First-principles data

tetragonal (P42/nmc) HfO$_{2}$ doped with 6.25 at.% Sn (cation basis) (stress-free, one quasi-random Hf30Sn2O64 cell) was studied in r2SCAN+rVV10, where its mean Born effective charge of Sn equals 4.36 e, its mean Born effective charge of Hf equals 5.24 e and its mean Born effective charge of O equals -2.59 e.
Within r2SCAN+rVV10, monoclinic HfO$_{2}$, space group P21/c, with Sn substituted on 6.25% of the cation sublattice (clamped to the polar phase's (001) plane at -2% biaxial strain, in its own lowest orientation, one quasi-random Hf30Sn2O64 cell) is found to have a mean Born effective charge of Sn of 4.54 e, a mean Born effective charge of Hf of 5.14 e and a mean Born effective charge of O of -2.55 e.
Within r2SCAN+rVV10, monoclinic (P21/c) Hf0.5Zr0.5O2 with Sn on 18.8% of the cation sites (stress-free, one quasi-random Hf13Zr13Sn6O64 cell) is found to have a mean Born effective charge of Sn of 4.51 e, a mean Born effective charge of Hf of 5.15 e, a mean Born effective charge of Zr of 5.23 e and a mean Born effective charge of O of -2.53 e.